DFT results

## wurtzite cadmium(II) telluride
PBE+D3 results
G_VRH: 11.74 GPa
VRH Young's modulus: 32.05 GPa
C11: 55.78 GPa
C12: 33.91 GPa
C13: 27.51 GPa
measured: CdTe (F-43m): shear modulus = 14.2 GPa; CdTe (zincblende, F-43m): Young's modulus = 37 GPa

## TiCuAl₂ (space group P4/mmm, tetragonal)
MACE-MPA-0 (machine-learned potential) results
G_VRH: 78.08 GPa
VRH Young's modulus: 194.5 GPa
Poisson's ratio (Voigt–Reuss–Hill average): 0.246
longitudinal acoustic velocity (polycrystalline average): 7.015 km/s
transverse acoustic velocity vT in polycrystalline form: 4.074 km/s
Debye temperature derived from elastic moduli: 550.7 K

## Ni₄GaAl₃ (space group P4/mmm, tetragonal)
PET-OMat-S (machine-learned potential) results
G_VRH: 65.89 GPa
VRH Young's modulus: 173.4 GPa
C11: 196.7 GPa
C12: 136.4 GPa
C13: 137.3 GPa
C33: 196.5 GPa

## 4H-cadmium diiodide
r2SCAN+rVV10 results
G_VRH: 9.46 GPa
VRH Young's modulus: 24.27 GPa
ΔE relative to R3̄m: -0.01 meV per atom
measured: CdI2 (CdI2 type, P-3m1): shear modulus = 8.51 GPa (298 K, Hill average from single-crystal constants, Brillouin scattering)

## SnSi7C8 (space group P3m1)
PET-OMAD-S (machine-learned potential) results
G_VRH: 152.9 GPa
VRH Young's modulus: 365.2 GPa
C11: 423.8 GPa
C12: 107.8 GPa
C13: 59.47 GPa
C33: 493.3 GPa

## NbAl (space group Cmmm, orthorhombic)
PET-OMAD-S (machine-learned potential) results
G_VRH: 57.72 GPa
VRH Young's modulus: 152.7 GPa
Poisson's ratio (Voigt–Reuss–Hill average): 0.323
longitudinal acoustic velocity (polycrystalline average): 6.034 km/s
transverse acoustic velocity vT in polycrystalline form: 3.087 km/s
Debye temperature derived from elastic moduli: 404.9 K

## zincblende SiGe (space group F4̄3m, cubic)
AM05 results
G_VRH: 57.67 GPa
VRH Young's modulus: 139.5 GPa
C11: 137.8 GPa
C12: 51.21 GPa
C44: 69.89 GPa

## L12 ScGa₃ (space group Pm3̄m, cubic)
SevenNet-l3i5 (machine-learned potential) results
G_VRH: 19.31 GPa
VRH Young's modulus: 52.86 GPa
C11: 95.10 GPa
C12: 52.99 GPa
C44: 18.23 GPa
Poisson's ratio (Voigt–Reuss–Hill average): 0.369

## 4H-SiC (space group P63mc)
EDIP (force field) results
G_VRH: 152.2 GPa
VRH Young's modulus: 372.9 GPa
ΔE relative to P3m1: 0.00 meV per atom
Poisson's ratio (Voigt–Reuss–Hill average): 0.225
hardness (Vickers, empirical estimate): 22.98 GPa
longitudinal acoustic velocity (polycrystalline average): 11.56 km/s
measured: Young's modulus = 440 GPa (4-layer polytype, ceramic, mixed 4H/6H, powder with 0.22 wt% O, 3.19 g/cm3), Poisson's ratio = 0.14 (4H, single crystal, 298 K), Knoop hardness = 23.9 GPa (4-layer polytype, ceramic, 300 g load, mixed 4H/6H, powder with 0.98 wt% O, 3.12 g/cm3), longitudinal speed of sound = 13.5 km/s (4H); SiC (α (mainly 6H), P63mc): shear modulus = 195 GPa (ceramic, hot-pressed, Al-based sintering aid, ultrasonic wave speeds)

## WSe2 (space group R3m), on the lattice of WS2
rVV10 results
G_VRH: 65.42 GPa
VRH Young's modulus: 165.2 GPa
C11: 267.6 GPa
C12: 67.51 GPa
C13: 61.52 GPa
measured: WSe2 (P63/mmc): Young's modulus = 258.6 GPa (monolayer)

## Al₂SbAs (space group P3m1, trigonal)
PET-OMat-S (machine-learned potential) results
G_VRH: 32.01 GPa
VRH Young's modulus: 80.84 GPa
C11: 102.6 GPa
C12: 38.35 GPa
C13: 27.99 GPa
C33: 117.0 GPa

## AuPd₄ (space group R3̄m, rhombohedral)
PET-OMAD-S (machine-learned potential) results
G_VRH: 37.08 GPa
VRH Young's modulus: 104.2 GPa
C11: 249.4 GPa
C12: 160.2 GPa
C13: 143.4 GPa
C33: 267.6 GPa

## Cu₂InScO₄ (space group P2/m, monoclinic)
MACE-MPA-0 (machine-learned potential) results
G_VRH: 34.83 GPa
VRH Young's modulus: 95.24 GPa
Poisson's ratio (Voigt–Reuss–Hill average): 0.367
longitudinal acoustic velocity (polycrystalline average): 5.604 km/s
transverse acoustic velocity vT in polycrystalline form: 2.567 km/s
Debye temperature derived from elastic moduli: 359.2 K

## YPdZnAl (space group F4̄3m, cubic)
MACE-MPA-0 (machine-learned potential) results
G_VRH: 7.59 GPa
VRH Young's modulus: 22.17 GPa
C11: 117.9 GPa
C12: 79.06 GPa
C44: 3.56 GPa
Poisson's ratio (Voigt–Reuss–Hill average): 0.460

## In₂PAs (space group P3m1, trigonal)
GFN1-xTB (tight binding) results
G_VRH: 18.36 GPa
VRH Young's modulus: 49.97 GPa
C11: 88.24 GPa
C12: 47.83 GPa
C13: 42.61 GPa
C33: 96.93 GPa

## HfZr₂Nb₂O₁₀ (space group R3̄m, rhombohedral)
MACE-MPA-0 (machine-learned potential) results
G_VRH: 89.78 GPa
VRH Young's modulus: 241.3 GPa
C11: 377.4 GPa
C12: 169.8 GPa
C13: 227.1 GPa
C33: 315.9 GPa

## cristobalite-type BPO4 (space group I-4)
PET-OMat-S (machine-learned potential) results
G_VRH: 68.00 GPa
VRH Young's modulus: 148.2 GPa
C11: 154.4 GPa
C12: -38.47 GPa
C13: 44.85 GPa
C33: 163.1 GPa

## WS3 (space group Pm-3m)
PET-MAD-S 1.6 (machine-learned potential) results
G_VRH: 32.47 GPa
VRH Young's modulus: 89.37 GPa
C11: 242.2 GPa
C12: 59.37 GPa
C44: 13.40 GPa

## tetragonal lanthanum oxide chloride
r²SCAN results
G_VRH: 37.39 GPa
VRH Young's modulus: 96.41 GPa
C11: 141.3 GPa
C12: 51.93 GPa
C13: 55.04 GPa

## AgF₂H (space group R3̄m, rhombohedral)
SevenNet-l3i5 (machine-learned potential) results
G_VRH: 4.65 GPa
VRH Young's modulus: 13.46 GPa
C11: 46.13 GPa
C12: 36.94 GPa
C13: 40.12 GPa
C33: 58.33 GPa

## Ga2TeSe (space group P-6m2)
PBE+D3(BJ) results
G_VRH: 17.82 GPa
VRH Young's modulus: 44.40 GPa
C11: 80.00 GPa
C12: 20.50 GPa
C13: 10.43 GPa

## SnSi₅ (space group I4̄m2, tetragonal)
PET-OMat-S (machine-learned potential) results
G_VRH: 46.96 GPa
VRH Young's modulus: 116.6 GPa
C11: 145.6 GPa
C12: 29.40 GPa
C13: 51.72 GPa
C33: 121.1 GPa

## Ti₃Mo₂N₅ (space group R3̄m, rhombohedral)
PET-OMat-S (machine-learned potential) results
G_VRH: 112.0 GPa
VRH Young's modulus: 298.3 GPa
C11: 435.1 GPa
C12: 193.9 GPa
C13: 245.9 GPa
C33: 407.3 GPa

## rocksalt indium mononitride (space group Fm3̄m, cubic)
LDA results
G_VRH: 108.8 GPa
VRH Young's modulus: 271.7 GPa
C11: 297.6 GPa
C12: 120.9 GPa
C44: 125.1 GPa